DFT results

Task: estimate the MACE-MPA-0 (machine-learned potential) result for HfZr₂MoC₂N₂ in Cm, no. 8 (+1.5% biaxial strain in the (001) plane).
Answer: strain energy 5.363 meV/atom and mean in-plane normal stress in the tension-positive convention 4.549 GPa